## (CH3)3CNH2* on Mo(321)
r2SCAN+rVV10//rev-vdW-DF2 results
remark: the same calculation in rev-vdW-DF2 missed its lab check on binding energies
adsorption free energy in the harmonic approximation at 200 °C and 10 Pa: -0.43 eV
adsorption free energy in the harmonic approximation at 300 °C and 10 Pa: -0.17 eV
adsorption free energy in the harmonic approximation at 400 °C and 10 Pa: 0.10 eV